When Ni3AgN in Pm-3m is calculated with DFT-LDA, the density of states within about 0.2 eV of the Fermi level is 1.010 states/eV per atom and the largest spin moment on one atom is 0.000 μB. We ran r²SCAN on HfTiAu in P4/nmm and found that its density of states within about 0.2 eV of the Fermi level is 0.369 states/eV per atom. When TiIrGe in P-6m2 (-1.5% uniaxial strain along [0001]) is calculated with r²SCAN+SOC, the density of states within about 0.2 eV of the Fermi level is 0.599 states/eV per atom, the mean Fermi velocity is 4.595 10⁵ m/s, the energy relative to the unstrained cell is 3.567 meV/atom and the uniaxial stress, positive in tension is -5.289 GPa. When TiCoAl in I4mm (-0.5% uniaxial strain along [001]) is calculated with DFT-LDA, the density of states within about 0.2 eV of the Fermi level is 0.890 states/eV per atom, the mean Fermi velocity is 2.374 10⁵ m/s, the energy relative to the unstrained cell is 0.162 meV/atom and the uniaxial stress, positive in tension is -0.552 GPa. We ran GGA-PBEsol on LiCu2BiS4 in I-42m (+0.75% biaxial strain in the (001) plane) and found that its density of states within about 0.2 eV of the Fermi level is 0.455 states/eV per atom, its energy relative to the unstrained cell is 0.315 meV/atom and its mean in-plane stress, positive in tension is 0.358 GPa. When SrAgO2 in P4/mmm (+0.8% uniaxial strain along [001]) is calculated with r²SCAN, the density of states within about 0.2 eV of the Fermi level is 0.151 states/eV per atom, the mean Fermi velocity is 8.498 10⁵ m/s, the energy relative to the unstrained cell is 0.405 meV/atom and the uniaxial stress, positive in tension is 1.079 GPa. We ran r²SCAN on La3InO in P4/mmm and found that its density of states within about 0.2 eV of the Fermi level is 0.815 states/eV per atom, its Drude plasma energy (mean over directions) is 4.149 eV, its Drude plasma energy (in the basal plane) is 4.495 eV, its Drude plasma energy (along c) is 3.351 eV, its resistivity times mean free path, ρλ (mean over directions) is 13.65 10⁻¹⁶ Ω m² and its resistivity times mean free path, ρλ (in the basal plane) is 11.45 10⁻¹⁶ Ω m². When TaNb4Mo in Cmmm is calculated with vdW-DF3-opt2, the density of states within about 0.2 eV of the Fermi level is 1.222 states/eV per atom. We ran GGA-PBEsol on Au5GaSb in P4/mmm and found that its density of states within about 0.2 eV of the Fermi level is 0.263 states/eV per atom. When VW2C2N in Amm2 is calculated with SOGGA, the density of states within about 0.2 eV of the Fermi level is 0.137 states/eV per atom. We ran r²SCAN on CoSnSi in P21/m and found that its density of states within about 0.2 eV of the Fermi level is 0.330 states/eV per atom, its Drude plasma energy (mean over directions) is 4.231 eV and its resistivity times mean free path, ρλ (mean over directions) is 16.98 10⁻¹⁶ Ω m². When MgLa2InN in P4/mmm is calculated with AM05, the density of states within about 0.2 eV of the Fermi level is 0.351 states/eV per atom.